DFT results

crystal & space group & system & theory & remark & calculated E_gap [eV] & expt. \\
\hline
lead hafnium molybdenum oxide (PbHfMoO6) & F-43m & - & PBE0@PBE & - & 3.74 & - \\
GeSiO4 & P2/c & +1% biaxial strain in the (001) plane & HSE06@PBE & - & 4.57 & - \\
potassium indium chloride (K3InCl6) & Fm-3m & - & HSE06@PBE & - & 5.11 & - \\
BiZrBaNaO6 & F-43m & +1% biaxial strain in (001), no Poisson relaxation & RPBE & - & 1.39 & - \\
tetragonal rutile SnO2 & - & under uniaxial strain of +1.6% in the [001] direction, other dimensions fixed & PBE+D3(BJ) & - & 0.62 & unstrained SnO2 (rutile, P42/mnm): band gap 3.7 eV (0 K) \\
CaBa3As2O & P4/mmm & with the lattice vectors of Ba3CaP2O & DFT (r2SCAN) & - & 0.00 & - \\
β-AuTi3 & - & biaxially strained by +2% in the (001) plane & DFT (r2SCAN) & - & 0.00 & unstrained AuTi3 (A15, Pm-3n): band gap 0 eV (a metal, no gap) \\
rhodium gallium arsenide (Rh5Ga2As) & Pbam & biaxially strained by +1% in the (100) plane & DFT (PBEsol) & - & 0.00 & - \\
Al4Te2SeS & P3m1 & on the lattice of Ga4Te2SeS & HSE06@PBE & - & 1.34 & - \\
Ag5NiSn2 intermetallic & Pmm2 & +1% strain applied along the [100] axis & DFT-LDA & - & 0.00 & - \\
YScInN3 & P3m1 & - & GW (G0W0@PBE) & - & 2.03 & - \\
cubic TiBaO3 & Pm-3m & -0.5% strain applied along the [110] axis & PW91+U & - & 1.98 & unstrained TiBaO3 (Pm-3m): band gap 3.41 eV (thermal gap from high-temperature equilibrium conductivity (above 600 C), conductivity minimum vs PO2) \\
half-Heusler NiGdSb & - & - & hybrid DFT (HSE06) & - & 0.38 & - \\
Zr3Se4Te2 & - & two-dimensional structure & RPBE+SOC & - & 0.00 & - \\
MgGe2PbO5 & P3m1 & - & rVV10 & doubtful: the gap is so narrow that the bands may be crossed or inverted & 0.04 & - \\
trigonal Ge2Sb2Te5 & - & - & hybrid DFT (HSE06) & - & 0.59 & optical gap 0.5 eV (hexagonal) \\
FeCoNi & P3m1 & - & SCAN & - & 0.00 & - \\
tin zinc oxide (SnZnO2) & P4mm & - & r2SCAN+D3(BJ) & - & 1.11 & - \\
ordered K0.5Na0.5CrSe2 & C2/m & spin polarisation off & HSEsol & - & 0.00 & - \\
zirconium oxide (ZrO2) & Fm-3m & at 16 gigapascals & optB88-vdW & - & 3.51 & ZrO2 (cubic fluorite, Fm-3m) at ambient pressure: band gap 5.8 eV (indirect) \\
AlGaBN3 & Cm & at 16 gigapascals & HSE06@PBE & - & 2.67 & - \\
InGaO3 & Cm & -3% uniaxial strain along [010] & HSE06@PBE & - & 2.79 & unstrained InGaO3 (β-Ga2O3 type, C2/m): band gap 3.3 eV (approximate) \\
AlBNAs & P-6m2 & - & DFT-LDA & - & 0.00 & - \\
LuAlO3 & R3m & - & DFT (PBEsol) & - & 3.47 & - \\
zinc aluminum sulfide (ZnAl2S4) & - & two-dimensional structure & rev-vdW-DF2 & - & 1.55 & - \\
PtMoCSn & P3m1 & at 12 GPa & DFT (PBEsol) & - & 0.00 & - \\
ordered In0.25Ga0.25Al0.5Sb & P3m1 & biaxially strained by -2% in the (0001) plane & hybrid DFT (HSE06) & - & 0.70 & - \\
2H-WSe2 & - & at 6 gigapascals & hybrid DFT (HSE06) & - & 1.00 & WSe2 (layer-type, P63/mmc) at ambient pressure: band gap 1.2 eV \\
tantalum nickel sulfide (Ta2NiS5) & - & two-dimensional structure & DFT (PBE) & - & 0.00 & - \\
ordered Hf0.25Zr0.25Ti0.5O2 & I-4 & - & PBE0 & - & 5.51 & - \\
HfMoN & P3m1 & - & PW91 & - & 0.00 & - \\
YScO3 & P3m1 & - & GW (G0W0@PBE) & - & 5.56 & YScO3 (phase not stated): band gap 5.8 eV (film, co-sputtered on Ge) \\